DFT results

When BaCuCrTe3 in No. 11 is calculated with DFT-LDA, the maximum spin magnetic moment on a single atom is 3.157 Bohr magnetons.
We ran PBEsol0 on a Sn dopant on a Cu site in 3R β-CuCNS in No. 160 (1 of 8 replaced) (remark: doubtful: differences from other cells or methods may come from unequal k-meshes, smearings or other settings) and found that its maximum spin magnetic moment on a single atom is 0.118 Bohr magnetons.
When CsRbMgMnF6 in No. 47 is calculated with HSE, the maximum spin magnetic moment on a single atom is 4.259 Bohr magnetons.
We ran r²SCAN on a Fe dopant on a Pt site (site 3 of 5) in Rh3Pt12Cu in No. 123 (4.17% Fe substitution) and found that its maximum spin magnetic moment on a single atom is 3.552 Bohr magnetons.
We ran GGA-PBEsol on a neutral Ge antisite on the I site (next to 1 Ge and 2 Sr) in a sheet of SrGe2I6 (27-atom simulation cell) (remark: doubtful) and found that its maximum spin magnetic moment on a single atom is 0.443 Bohr magnetons.
When Rb2FeH4 in No. 139 is calculated with DFT-LDA, the maximum spin magnetic moment on a single atom is 1.977 Bohr magnetons.
When a (101) slab of gadolinium oxytelluride in No. 139 (thickness t = 3.7 Å) is calculated with PBEsol+SOC, the maximum spin magnetic moment on a single atom is 6.722 Bohr magnetons and the maximum absolute m_orb over all atomic sites is 0.025 Bohr magnetons.
We ran PBEsol+U on a Ce dopant on a Ba site in cubic perovskite BaMoO3 (25% Ce substitution) and found that its maximum spin magnetic moment on a single atom is 0.957 Bohr magnetons.
When a neutral vacancy on the F sublattice in Fr3IrF6 in No. 225 (30-atom simulation cell) is calculated with GGA-PBEsol (remark: doubtful: differences from other cells or methods may come from unequal k-meshes, smearings or other settings), the maximum spin magnetic moment on a single atom is 0.453 Bohr magnetons.
We ran r²SCAN on the (010) surface of LiAg3Ru2O6 in C2/m (4.4 Å film) and found that its maximum spin magnetic moment on a single atom is 0.455 Bohr magnetons.
When a (001) slab of TiTaO4 in No. 13 (thickness t = 10.0 Å) is calculated with v2-sregTM, the maximum spin magnetic moment on a single atom is 0.873 Bohr magnetons.
We ran PBEsol+U on Rb3ErP2O8 in No. 164 and found that its maximum spin magnetic moment on a single atom is 2.951 Bohr magnetons.